At the DFT (PBE) level, Ta5WC6 (Cmmm) shows a lattice constant a of 4.456 Å, a lattice constant b of 13.39 Å, a lattice constant c of 4.457 Å, a density of 14.49 g/cm³, a mean distance to the nearest neighbour of 2.223 Å and a shortest distance between two atoms of 2.209 Å.